{"compound": "LaRh4Sn6", "space_group": "I-42m", "system": "(001) slab, slab thickness = 9.6 Å", "method": "DFT-HSE06", "remark": "doubtful: it includes the strain energy of another functional's geometry", "surface energy [J m-2]": 1.1}
{"compound": "BeCd4Te5", "space_group": "Imm2", "method": "SevenNet-l3i5 (machine-learned potential)", "incompressibility [GPa]": 37}
{"compound": "CdTe2Zn", "space_group": "Pmc2_1", "system": "(110) slab, slab thickness = 11.5 Å", "method": "DFT-PBEsol", "electron affinity χ [eV]": 3.8}
{"compound": "Heusler Co2MnSi", "space_group": "Fm-3m", "system": "Mg_{Si}, sublattice concentration 1/8", "method": "MACE-MPA-0 (machine-learned potential)", "substitutional energy [eV]": 1.7}
{"compound": "BaMg2Si2Sr", "space_group": "P4mm", "method": "DFT-r2SCAN", "cell length a [Å]": 4.592, "c [Å]": 7.720}
{"compound": "HfSSe", "space_group": "Cm", "system": "2D slab, 1L", "method": "r2SCAN+D3(BJ)", "computed smallest valence-to-conduction band gap at the same k-point [eV]": 1.221}
{"compound": "MoNaO2", "space_group": "P-1", "system": "neutral V_{Na} (site 1 of 2), pure-element reservoirs, 32-atom supercell", "method": "DFT-HSE06", "remark": "doubtful: it includes the strain energy of another functional's geometry", "ΔEf [eV]": 1.0}
{"compound": "EuRu2As2", "system": "(101) film, about 8 Å thick", "method": "DFT-HSE06", "computed band-gap energy [eV]": 0.0}
{"compound": "Cu2NiSr", "space_group": "R3m", "system": "(11-20) slab, slab thickness = 6.2 Å", "method": "DFT-HSE06", "computed band-gap energy [eV]": 0.0}
{"compound": "La3Ag2Al7", "space_group": "R-3m", "system": "neutral La vacancy (20-fold site), 48-atom cell", "method": "MS1", "electronic density of states near the Fermi level (within about 0.4 eV) [states/eV per atom]": 0.420}
{"compound": "CoMnSiV", "space_group": "F-43m", "system": "Ti_{V}, sublattice concentration 1/8", "method": "DFT-r2SCAN", "remark": "doubtful", "cell length a [Å]": 5.629, "mean dopant–neighbour distance over the 8 closest atoms [Å]": 2.459, "volume change per atom [%]": 0.284}
{"compound": "Cu2SSiTe3Zn", "space_group": "Cm", "system": "Ga_{Zn}, sublattice concentration 1/4", "method": "N12", "substitutional energy [eV]": 0.7}
{"compound": "Ba2CrNbO6", "space_group": "Fm-3m", "method": "r2SCAN+rVV10", "remark": "not the ground state", "largest local spin magnetic moment μ_spin [μ_B]": 2.521}
{"compound": "Co5Cu2", "space_group": "R-3m", "system": "(11-20) slab, slab thickness = 3.7 Å", "method": "DFT (LDA)", "remark": "doubtful: it includes the strain energy of another functional's geometry", "surface energy [J m-2]": 3.1}
{"compound": "Mg2PtSr", "space_group": "Cmcm", "system": "(001) slab, slab thickness = 12.2 Å", "method": "DFT-r2SCAN", "electron work function [eV]": 3.3}
{"compound": "B6CaW2", "space_group": "Immm", "system": "neutral Ca_{W}, 27-atom simulation cell", "method": "DFT-r2SCAN", "electronic density of states near the Fermi level (within about 0.4 eV) [states/eV per atom]": 0.218}
{"compound": "SrNiAl2", "space_group": "R-3m", "method": "r2SCAN+SOC", "electronic density of states near the Fermi level (within about 0.4 eV) [states/eV per atom]": 0.639}
{"compound": "Al4InP5", "space_group": "I-4", "system": "(100) slab, slab thickness = 8.8 Å", "method": "AM05", "electron affinity χ [eV]": 4.9}
{"compound": "CuS8Sc4Y", "space_group": "R3m", "system": "P_{S} (next to 1 Cu and 3 Sc), sublattice concentration 1/16", "method": "DFT-HSE06", "computed largest eigenvalue gap in the neighborhood of the Fermi level [eV]": 1.564, "computed energy gap between occupied and unoccupied states [eV]": 0.000}
{"compound": "C5Ta4V", "space_group": "I4/mmm", "system": "N_{C} (next to 6 Ta), sublattice concentration 1/25", "method": "DFT-r2SCAN", "remark": "doubtful: the cells may differ in a second way, such as a distortion that only some of them made, so their differences needn't come from the stated change", "electronic density of states near the Fermi level (within about 0.4 eV) [states/eV per atom]": 0.391}
{"compound": "Hf2Se4SnTe2", "space_group": "P3m1", "system": "In_{Hf} (next to 3 Se and 3 Te), sublattice concentration 1/8", "method": "r2SCAN+D3(BJ)", "cell length a [Å]": 3.856, "c [Å]": 19.45, "mean dopant–neighbour distance over the 6 closest atoms [Å]": 2.850, "volume change per atom [%]": 0.792}
{"compound": "In6GaAs7", "space_group": "Cm", "system": "Sn substituting for In (site 6 of 6), 1 in 18", "method": "DFT-HSE06", "remark": "doubtful", "substitutional energy [eV]": 1.2}
{"compound": "Co4Cu", "space_group": "R-3m", "system": "(10-11) slab, slab thickness = 8.5 Å", "method": "MS-B86bl", "remark": "doubtful: it includes the strain energy of another functional's geometry", "surface energy [J m-2]": 2.4}
{"compound": "L12 Pt3In", "space_group": "Pm-3m", "method": "DFT-HSE06", "remark": "doubtful: it includes the strain energy of another functional's geometry", "formation energy [eV per atom]": -0.5}
{"compound": "Sr4GaSi3", "space_group": "Pmm2", "system": "As substituting for Si (site 1 of 3), 1 in 12", "method": "DFT-r2SCAN", "cell length a [Å]": 4.177, "b-axis length [Å]": 4.782, "c [Å]": 11.46, "mean dopant–neighbour distance over the 2 closest atoms [Å]": 2.626, "volume change per atom [%]": 0.147}
{"compound": "Ga7N2P5", "space_group": "I-4m2", "system": "Cd_{Ga} (site 4 of 4), x_Cd = 7.14%", "method": "DFT-HSE06", "computed largest eigenvalue gap in the neighborhood of the Fermi level [eV]": 0.634, "computed energy gap between occupied and unoccupied states [eV]": 0.000}
{"compound": "PdSr", "space_group": "C2/m", "method": "DFT-PBEsol", "electronic density of states near the Fermi level (within about 0.4 eV) [states/eV per atom]": 0.661}
{"compound": "Co4Pd4PtNi4", "space_group": "I4/m", "method": "DFT-r2SCAN", "magnetic moment per atom [μB per atom]": 1.0}
{"compound": "PbSe5Sn4", "space_group": "C2/m", "system": "neutral Pb_{Se} (next to 2 Pb and 4 Sn), 30-atom simulation cell", "method": "DFT-r2SCAN", "computed energy gap between occupied and unoccupied states [eV]": 0.000}
{"compound": "trirutile O6Ta2V", "system": "Sc_{V}, sublattice concentration 1/4", "method": "DFT-PBEsol", "remark": "not the ground state", "substitutional energy [eV]": -3.2}
{"compound": "CsNa3La2Ru2O12", "space_group": "P-4m2", "method": "SevenNet-l3i5 (machine-learned potential)", "frequency of the highest optical mode at Γ in the computed cell [cm^-1]": 724.1}
{"compound": "GeMgRh4Zn2", "space_group": "P4/mmm", "system": "Au_{Zn} (site 2 of 2), sublattice concentration 1/8", "method": "DFT-PBEsol", "substitutional energy [eV]": 1.2}